Calculated properties

Q: What does PBE+D3(BJ) give for TiReS3Se (P3m1) (on the lattice of WReS3Se)?
A: The mean distance to the nearest neighbour is 2.410 Å and the mean distance from the Ti site to its 6 nearest neighbours is 2.456 Å.